DFT results

Crystal  Method  Remark  Shortest distance to an Si atom at the transition state of the lowest-barrier hop [angstrom]  Transition-state height above the clean surface's topmost atom, for the lowest-barrier hop [angstrom]  abs(m_s) of the adatom from Hirshfeld partitioning, saddle point of the lowest-barrier hop [Bohr magnetons]
one Ru atom adsorbed on Si(111) with each topmost Si atom capped by a single F  r2SCAN+rVV10  an idealized termination  2.17  -0.44  1.12